DFT results

Formula & Space group & Functional & Remark & Piezoelectric matrix element d31 (strain-charge form) [pC/N] & Piezoelectric matrix element d32 (strain-charge form) [pC/N] & Piezoelectric matrix element d33 (strain-charge form) [pC/N] & Piezoelectric matrix element d35 (strain-charge form) [pC/N] \\
\hline
C5H12CdCl3N & Cc & r2SCAN+rVV10 and r2SCAN & signs depend on the cell's orientation & 0.0 & 2.4 & -5.4 & -6.3 \\